Computed values

Calculations on NbMo in Cmmm with GGA-PBEsol yield a volume of 16 Å³ per atom. With GGA-PBEsol, we obtain for MoRuNiAl in F-43m a volume of 13 Å³ per atom.